Computed values

compound	symmetry	case	method	result
MoBO4	#82	keeping the CrBO4 lattice	r²SCAN	largest atomic spin magnetic moment 0.826 μ_B; median of the energy distribution of optical transitions 6.626 eV
Co	#223	-	PBEsol+DMFT	largest screened d-shell local moment in the paramagnetic phase 0.948 μ_B; highest instantaneous on-site magnetic moment of the d electrons 1.657 μ_B; m*/m_band 2.532
platinum aluminum silicide (Pt2AlSi)	#11	-	r²SCAN	average DOS within approximately ±0.2 eV of the Fermi level 0.198 states/eV per atom
ordered Ba0.75Ca0.25O	#65	-	rigid-ion Morse (force field)	volume per atom 18.8 Å3/atom